| Formula | Symmetry | System | Method | Calculated smallest direct gap [eV] |
|---|---|---|---|---|
| Al3Sc2CuO8 | P1 | - | HSEsol | 3.628 |
| AsAlO3 | R3m | 4.5 GPa | GW (G₀W₀@PBE) | 6.251 |